Formula & Space group & System & Functional & Remark & Result \\
\hline
amorphous HfO2 with 6.7 OH per nm² & - & reaction [C2H3O2]* + Hf(MeCp)2Me2 → Me* + [C2H3O2]Hf(MeCp)2Me* (Hf(MeCp)2Me2 = dimethylbis(methylcyclopentadienyl)hafnium) at a full inhibitor layer of acetic acid (bound by AcOH + OH* → C2H3O2* + H2O; 6.7 per nm²), 1.19 nm² cell, gas at 10 Pa & transition-state theory on HSE06-D3(BJ)//r2SCAN+rVV10 & not checked against measurements; from a constrained structure, not a true saddle; one patch of a glass that a learned potential made; with estimated vibrations & Arrhenius activation energy for reaction from the adsorbed state (250 °C) 2.12 eV; log10(k/s⁻¹) from the adsorbed state at 250 °C -9.1; lg(r$_f$ / s⁻¹) per site, reverse reaction excluded, T = 250 °C -16.1 \\
Si(100)-(2×1) with two H per dimer, one on each dimer atom & - & reaction Si-H* + SnCl4 → Si-Cl* + SnHCl3, surface cell area 1.18 nm² & HSE06-D3(BJ)//r2SCAN+rVV10 with a CCSD(T) cluster correction & r2SCAN+rVV10 missed its lab check on barriers & apparent barrier (transition state vs. separated reactants) 0.75 eV \\
m-phase HfO$_2$ (P21/c) with a tin content of 6.25% of all cations & - & zero pressure, one Hf$_{30}$Sn$_2$O$_{64}$ SQS & LDA & not checked against measurements & pseudocubic lattice parameter, shortest axis 5.050 angstrom; pseudocubic lattice parameter b$_{pc}$, with a$_{pc}$ ≤ b$_{pc}$ ≤ c$_{pc}$ 5.138 angstrom; longest pseudocubic axis 5.221 angstrom \\
InGaZnO4 & P2/m & Sn on Ga's site next to a vacancy of O, with its cations ordered, on the O site with 2 Ga + 2 Zn neighbours at a mean 1.99 Å, net spin 1 μB at charge +2 and 0 μB at charge +1 & HSE06 & one charge is never the lowest (negative U); the pair isn't bound at some charges & transition level ε(2+/+) measured from the VBM 1.00 eV; transition level ε(2+/+) measured down from the CBM 2.02 eV \\
gas-phase reaction Mo(OtBu)5 → Mo(OtBu)4 + OtBu & - & - & a collision-limit estimate on PBE0-D3(BJ) & not checked against measurements; a ground state's spin is unsure & log10 of the upper-bound first-order rate constant (s⁻¹) in the high-pressure limit at 200 °C -8.6; log10 of the upper-bound first-order rate constant (s⁻¹) in the high-pressure limit at 300 °C -3.5; log10 of the upper-bound first-order rate constant (s⁻¹) in the high-pressure limit at 400 °C 0.0 \\
clean molybdenum (110) surface & - & chlorotrimethylsilane adsorbed, surface cell area 1.12 nm² & rev-vdW-DF2//r2SCAN+rVV10 & this method missed its lab check on desorption & molecular ΔE$_{ads}$ (negative for binding) -0.68 eV \\
Ti(cyclo[CCHCHCHCH])(N(CH3)2)3 adsorbed on Si-terminated C49-TiSi2(021) (axes a < c < b) & - & - & RPBE//rev-vdW-DF2 & the same calculation in rev-vdW-DF2 missed its lab check & formation energy referenced to solid Ti and gas-phase CH$_4$, NH$_3$ and H$_2$ 12.79 eV \\
am-Ga$_2$O$_3$ & - & O atom (bonded to 3 Ga; 3.59 Å from the defect) at interstitial H (charge -1; as H on metal; nearest metals Ga at 1.6 Å, Ga at 1.7 Å, Ga at 2.5 Å, Ga at 2.6 Å and Ga at 3.2 Å) & r²SCAN & such values missed their lab check; a learned potential made the glass; usually not the lowest form at this charge & ¹⁷O QCC (C_Q) 5.04 MHz; asymmetry parameter of the nuclear quadrupole interaction 0.61 \\
amorphous ternary oxide containing gallium and zinc in a mole ratio of 1 to 1 & - & O atom (neighbours Ga at 1.93 Å (which has 4 O), Ga at 1.97 Å (5 O), Zn at 2.04 Å (5 O), Zn at 2.04 Å (4 O); 2.94 Å from the defect) at an O vacancy holding one H (charge +1; as H on metal; the missing O was bonded to 2 Ga and 2 Zn; nearest metals Zn at 1.8 Å, Zn at 2.0 Å, Ga at 2.5 Å, Zn at 3.0 Å and Ga at 3.0 Å) & r2SCAN ΔSCF & not checked against measurements; a learned potential made the glass; without the cell's charged background, about 0.2 eV higher per unit of positive charge & E$_B$(O 1s) − ⟨E$_B$(O 1s, defect-free film)⟩ 0.32 eV \\
nitrogen–titanium neutral-atom pair in isolation & - & lowest-energy state found, with respect to the isolated atoms & scalar-relativistic ωB97M-V & not checked against measurements & V(r = 0.1 Å) 11203.4 eV; V(r = 0.125 Å) 7850.5 eV; V(r = 0.15 Å) 5769.7 eV; V(r = 0.2 Å) 3368.7 eV; V(r = 0.25 Å) 2101.5 eV; V(r = 0.3 Å) 1387.2 eV \\
amorphous In-Zn oxide (In:Zn = 1:3) & - & Zn atom (neighbours O at 1.93, 1.95 and 2.00 Å; H at 1.69 Å; nearest metal Zn at 2.85 Å; 1.69 Å from the defect) at an O vacancy holding one H (charge +1; as H on metal; the missing O was bonded to 2 In and 2 Zn; nearest metals Zn at 1.8 Å, In at 2.2 Å, In at 2.4 Å, Zn at 2.6 Å and Zn at 3.0 Å) & LAK on r2SCAN geometries & such values missed their lab check; a learned potential made the glass & ⁶⁷Zn C_Q -17.6 MHz; asymmetry parameter of the nuclear quadrupole interaction 0.18 \\
m-phase ZrO$_2$ (P21/c) with a titanium content of 25% of all cations & - & zero pressure, one Zr$_{24}$Ti$_8$O$_{64}$ SQS & r2SCAN+rVV10 & not checked against measurements & pseudocubic lattice parameter, shortest axis 5.053 angstrom; pseudocubic lattice parameter b$_{pc}$, with a$_{pc}$ ≤ b$_{pc}$ ≤ c$_{pc}$ 5.138 angstrom; longest pseudocubic axis 5.265 angstrom \\
fluorite-type cobalt disilicide & - & vacancy-assisted diffusion of substitutional Au on Co sites, path: the lowest for long-range travel & RPBE & not checked against measurements & activation energy for migration 2.14 eV; activation volume for migration (positive when the barrier increases with pressure) 5.1 Å^3; dE_m/dε for in-plane biaxial strain, (001) plane (ε > 0 in tension, min. over orientations) -73 meV/%; dE_m/dε for in-plane biaxial strain, (001) plane (ε > 0 in tension, max. over orientations) 22 meV/%; minimum strain derivative of the migration barrier over orientations, uniaxial stress along [100] (tensile strain positive) -52 meV/%; maximum strain derivative of the migration barrier over orientations, uniaxial stress along [100] (tensile strain positive) 7 meV/% \\
ruthenium aluminide & Pm-3m, #221 & randomly located carbon interstitial defects (C_i), N$_{defects}$/N$_{sites}$ = 6.1/100, static ions, directional average & LDA + Kubo-Greenwood on PBEsol geometries & not checked against measurements & electrical resistivity in the T → 0 limit 28.9 micro-ohm cm; residual electrical resistivity normalized by defect concentration 4.7 μΩ cm per % of sites \\
V_O with added S near the a-SiO$_2$/a-InGaZnO$_4$ interface (model 2) & - & 1.7 Å into the a-SiO$_2$ from interface 1 & HISS & one site in one model; includes a wider rearrangement of the stack; not checked against measurements & binding energy with respect to atomic S (positive = exothermic binding), q = +2 → +2 3.51 eV; binding energy E$_b$ referenced to an isolated S atom, positive for a bound state, for the Fermi level at the valence band maximum of amorphous InGaZnO$_4$ 3.51 eV; binding energy E$_b$ referenced to an isolated S atom, positive for a bound state, for the Fermi level at the middle of the amorphous InGaZnO$_4$ band gap 3.51 eV \\
clean tungsten (110) surface & - & reaction Hf(MeCp)2Me(OMe) → Hf(MeCp)2(OMe)* + Me* (Hf(MeCp)2Me(OMe) = methoxo(methyl)bis(methylcyclopentadienyl)hafnium) at a full inhibitor layer of trimethoxy(propyl)silane (bound by Si(nPr)(OMe)3 → SiC5H13O2* + CH2O* + ½ H2; 2.0 per nm²), less one molecule per cell,, cell footprint 1.48 nm², gas pressure set to 10 Pa & transition-state theory on r2SCAN+rVV10 & not checked against measurements; from a constrained structure, not a true saddle; other bonds change too; the product can fall back, so it assumes a further step that takes 1 s; the reference layer relaxed to a lower form; with estimated vibrations & log10 of the site-normalized net reaction rate in s⁻¹ at 150 °C, with competing channels neglected -2.8; log10 of the site-normalized net reaction rate in s⁻¹ at 250 °C, with competing channels neglected -2.1; log10 of the site-normalized net reaction rate in s⁻¹ at 350 °C, with competing channels neglected -2.8 \\
boron–argon neutral-atom pair in isolation & - & lowest electronic state found, positive when Ar carries the partial positive charge & scalar-relativistic r2SCAN & - & permanent dipole moment (PDM) at R = 1.3 Å 5.31 D; permanent dipole moment (PDM) at R = 1.4 Å 5.26 D; permanent dipole moment (PDM) at R = 1.5 Å 5.05 D; permanent dipole moment (PDM) at R = 1.6 Å 4.71 D; permanent dipole moment (PDM) at R = 1.8 Å 3.81 D; permanent dipole moment (PDM) at R = 2 Å 2.88 D \\
wurtzite AlN doped with Hf (6.25% of cation sites), charge-compensated by cation vacancies (2.08% of cation sites) & - & (0001) film, equibiaxial strain +3%, one SQS realization (Al$_{44}$Hf$_3$N$_{48}$), single polarization domain & r2SCAN+rVV10 & - & electronic (clamped-ion) part of the piezoelectric coefficient e33 -0.28 C/m²; internal-relaxation part of the piezoelectric stress coefficient e33 2.83 C/m²; clamped-ion elastic constant C33 401 GPa \\
intermetallic LaCu$_2$Sn$_2$ & P4/nmm, #129 & r2SCAN lattice parameters and atomic positions & HSE06 & - & ballistic conductance per unit area across the (001) plane 0.307 ×10¹⁵ S/m²; ballistic conductance per unit area across the (100) plane 0.464 ×10¹⁵ S/m²; ballistic conductance per unit area across the (110) plane 0.442 ×10¹⁵ S/m²; ballistic conductance per unit area across the (101) plane 0.451 ×10¹⁵ S/m²; ballistic conductance per unit area across the (111) plane 0.435 ×10¹⁵ S/m² \\
antipolar Pbca Hf$_{0.5}$Zr$_{0.5}$O$_2$ co-doped with 3.12% Gd and 3.12% Ga on the cation sublattice and charge-compensated by 1.56% vacancies on the O sublattice & - & zero pressure, one Hf$_{15}$Zr$_{15}$GdGaO$_{63}$ SQS & r2SCAN+rVV10 & - & effective coordination number of Ga 4.9; mean Ga bond length 1.970 angstrom; effective coordination number of O 3.4; mean O bond length 2.134 angstrom \\
MgO(111) hydroxylated to 13.1 bridging OH per nm² & - & reaction O-H* + SiMe3(NMe2) → O-SiMe3* + HNMe2 (first ligand exchange), 0.91 nm² supercell & r2SCAN+rVV10 & this method missed its lab check on barriers; a lower path may exist; other bonds change too; the saddle covers only part of the step & activation energy with respect to the adsorbed reactant 1.98 eV; apparent activation energy (TS relative to the separated reactants) 1.37 eV; backward barrier from the adsorbed products 2.74 eV; overall energy barrier including desorption (largest rise from any state to a later one) 1.98 eV \\
amorphous In-Ga-Zn oxide (In:Ga:Zn = 3:1:2) & - & Zn atom (bonded to 4 O; 2.90 Å from the defect) at an O vacancy holding one H (charge +1; as H on metal; the missing O was bonded to 2 In, 1 Ga and 1 Zn; nearest metals In at 2.0 Å, In at 2.2 Å, Ga at 2.3 Å, Zn at 2.9 Å and Ga at 3.3 Å) & r²SCAN & not checked against measurements; a learned potential made the glass; without the cell's charged background, about 0.2 eV higher per unit of positive charge; with the core hole its sign may differ & initial-state contribution to the Zn 1s binding energy shift from the average over Zn atoms in the defect-free film 0.20 eV; defect-induced initial-state shift in the Zn 1s binding energy of the same atom -0.22 eV \\
gas-phase elimination of atomic oxygen from SiOF$_2$⁺ yielding SiF$_2$⁺ & - & - & ωB97M-V//ωB97X-D3(BJ) & not checked against measurements & dissociation energy at 0 K 4.34 eV \\
one added water molecule (whole or as two hydroxyls) in amorphous In-Zn oxide (In:Zn = 1:2) & - & at a site beside a void where it rests at charge 0 as two hydroxyls, with O bonded to Zn at 1.95 Å, In at 2.19 Å, Zn at 2.29 Å, and O bonded to Zn at 1.96 Å, Zn at 1.98 Å, Zn at 2.46 Å & r²SCAN & a learned potential made the glass; not checked against measurements, and a related check on crystals missed; one site in one model & total energy of the two-hydroxyl configuration minus that of the molecular configuration -0.98 eV \\